Simulation summary

Crystal  System  Theory  Remark  E_bind of F (isolated-atom reference, positive = stable against loss of the atom), EF at the amorphous ZrO2 VBM [eV]  Energy released on binding a free F atom, with the Fermi level at mid-gap of amorphous ZrO2 [eV]
V_O with added F near the a-ZrO2/a-SiO2 interface  at a depth of 0.3 Å in amorphous ZrO2 from interface 1  HISS  one site in one model; a lower structure may be missing; not checked against measurements  2.48  5.41